DFT results

We ran r2SCAN meta-GGA on the (101) surface of TaNb2Ir [P42/mmc] (ending in half a plane of Nb over TaNb) and found that its vacuum work function is 4.01 eV.
When a (111)-oriented Ti3SiN4 surface [Pm-3m, cubic] (terminated by 4 N, with Ti3Si beneath) is calculated with r2SCAN meta-GGA, the vacuum work function is 4.83 eV.
When the (0001) surface of Y2NiAs2 [P63/mmc] (ending in Y over As) is calculated with r2SCAN meta-GGA, the vacuum work function is 3.89 eV.
We ran r2SCAN meta-GGA on a (10-10)-oriented Ga2Co3Fe surface [P-3m1, trigonal] (FeCo2Ga-terminated, with FeCo2Ga beneath) and found that its vacuum work function is 4.37 eV.
When the (11-21) surface of PrCuIn [P-62m] (ending in half a plane of CuIn over 2 Cu) is calculated with r2SCAN meta-GGA, the vacuum work function is 3.54 eV.
We ran r2SCAN meta-GGA on the (101) surface of MgZr2Ag [P4mm] (ending in Ag over Mg) and found that its vacuum work function is 3.95 eV.
We ran r2SCAN meta-GGA on a (211)-oriented Ir3Si7 surface [Im-3m, cubic] (terminated by 4 Si, with 2 Si beneath) and found that its vacuum work function is 5.08 eV.
When a (010)-oriented Y3Si4 surface [Cmcm, orthorhombic] (terminated by a half-occupied layer of Si, with Y beneath) is calculated with r2SCAN meta-GGA, the vacuum work function is 3.01 eV.
We ran r2SCAN meta-GGA on the (001) surface of D023 ZrAl3 [I4/mmm] (ending in 2 Al over Al) and found that its vacuum work function is 4.20 eV. Experimentally, ZrAl3 (phase not stated) has a work function of 3.31 eV (1400 K, approximate).
We ran r2SCAN meta-GGA on a (103)-oriented Cr2Sc2Ba3As2O5 surface [I4/mmm, tetragonal] (Ba-terminated, with CrO (out of CrO2) and As beneath) and found that its vacuum work function is 2.09 eV.
When a (0001)-oriented Ca5Sb3 surface [P6_3/mcm, hexagonal] (Ca3Sb3-terminated, with 2 Ca beneath) is calculated with r2SCAN+rVV10, the vacuum work function is 3.49 eV.
When a (010)-oriented Sc8As4Se3 surface [C2/m, monoclinic] (Sc4As2Se2-terminated, with Sc4As2Se beneath) is calculated with r2SCAN meta-GGA, the vacuum work function is 3.43 eV.
We ran r2SCAN meta-GGA on the (100) surface of Nb6Co16Si7 [Fm-3m] (ending in Nb over 4 Co) and found that its vacuum work function is 4.38 eV.
We ran r2SCAN meta-GGA on the (001) surface of Tb2CoGa8 [P4/mmm] (ending in TbGa over 2 Ga) and found that its vacuum work function is 3.08 eV.
When a (001)-oriented W3O11P surface [P2_12_12_1, orthorhombic] (O-terminated, with P, O, O, O, W, O, O, WO, O, O, O, W, O, O, W, O, O, O, WO, O, O, W, O, O, O, P, O, O, P, O, O, O, W, O, O, WO, O, O and WO beneath) is calculated with r2SCAN meta-GGA, the vacuum work function is 7.66 eV.
When a (010)-oriented IrSm3 surface [Pnma, orthorhombic] (Sm-terminated, with SmIr beneath) is calculated with r2SCAN meta-GGA, the vacuum work function is 2.78 eV.